Calculated properties

DD-PBE0 on HSE06 geometries run on monoclinic HfO2 [P21/c], La on Hf's site next to N on O's site, charge -1, spin 1/2, on the O site with 4 Hf at a mean 2.20 Å, about C1 symmetry, nucleus: Hf with 6 O at 2.05 to 2.24 Å and 1 N at 2.24 Å, 2.24 Å from the atom with the most spin (remark: this charge is never the stable one; the isotropic part lacks core polarization) finished: ¹⁷⁷Hf isotropic hyperfine parameter a_iso = -17.6 MHz, ¹⁷⁷Hf dipolar HFC A_dip (A∥ = A_iso + 2A_dip) = -0.91 MHz
HSE06 run on zircon-type HfSiO₄, F_O-P_Si pair, charge -1, spin 1/2, about C1 symmetry, nucleus: Hf with 8 O at 2.04 to 2.29 Å, 3.46 Å from the atom with the most spin (remark: this charge is never the stable one; the isotropic part lacks core polarization) finished: ¹⁷⁷Hf isotropic hyperfine parameter a_iso = -4.71 MHz, ¹⁷⁷Hf dipolar HFC A_dip (A∥ = A_iso + 2A_dip) = -0.19 MHz